Formula, System, Theory, Remark, Result
interstitial H in a-InGaZnO4 cooled at a rate of 3 K ps⁻¹, 168-atom sample no. 8, HSE06 (relaxed in HSE06) + transition-state theory with r2SCAN prefactors, "a learned potential made the glass; the activation energy is too high, to judge by measurements", "diffusion activation energy of the defect (charge state +1, 100–400 °C) 1.29 eV; log10 of the pre-exponential factor of the diffusion coefficient in cm²/s, q = +1, from 100 to 400 °C -1.7"
oxygen vacancy in amorphous indium–zinc oxide (In:Zn atomic ratio 1:2), 156-atom sample no. 2, HSE06 (relaxed in HSE06) + transition-state theory with r2SCAN prefactors, a learned potential made the glass; not checked against measurements; corrected for the glass's own relaxation, "diffusion activation energy of the defect (charge state +2, 100–400 °C) 1.16 eV; log10 of the pre-exponential factor of the diffusion coefficient in cm²/s, q = +2, from 100 to 400 °C -0.4"
an O vacancy in amorphous In-Ga-Zn oxide (In:Ga:Zn = 2:1:2), mean over samples, DD-PBE0 + transition-state theory with r2SCAN prefactors, a learned potential made the glass; not checked against measurements, "diffusion activation energy of the defect (charge state +2, 100–400 °C) 1.41 eV"